Crystal & System & Theory & Mean length of the stretching bonds [Å] \\
\hline
aminated monoclinic HfO2(001) with surface densities of 3.8 bridging NH2/nm² and 3.8 bridging OH/nm² & band of the symmetric N-H stretch of NH2 bonded to two Hf (3 modes per cell) at the reacting site before the step N-H* + HfCl4 → N-HfCl3* + HCl, 1.1 nm² supercell & rev-vdW-DF2 & 1.023 \\